{"compound": "SiO2 (amorphous, OH coverage 4.1 nm⁻²)", "system": "reaction O-H* + O-Mg(EtCp)* → (O)2Mg* + EtCpH (later ligand exchange; following O-H* + Mg(EtCp)2 → O-Mg(EtCp)* + EtCpH; the grafted Mg is bonded to one O and one OH of the surface), periodic cell with a 1.45 nm² cross section", "method": "r2SCAN+rVV10", "remark": "one patch of a glass that a learned potential made", "E_HOMO − E_vac of the slab before the reaction step [eV]": -5.59, "slab ε_LUMO referenced to the vacuum level (before reaction) [eV]": -1.81, "μz(TS) − μz(initial surface) per cell with z pointing out of the surface [e Å]": 0.32, "TS partial charge on the reacting Mg atom (Hirshfeld partitioning) [e]": 0.57}